Simulation summary

hybrid DFT (HSE06) run on ordered Ba₀.₂Sr₀.₄Ca₀.₄F₂ (space group I4/mmm) finished: calculated smallest direct band-gap energy E_g,dir = 8.68 eV, calculated energy gap including spin-orbit interaction = 8.63 eV
DFT (r2SCAN) run on Sr₂Au₃P (space group Fmmm) finished: rigidity modulus = 24.1 GPa, Young modulus = 64.3 GPa, ν = 0.33, density ρ = 9.04 g/cm3, K = 59.8 GPa, universal anisotropy index (5G_V/G_R + K_V/K_R − 6) = 0.43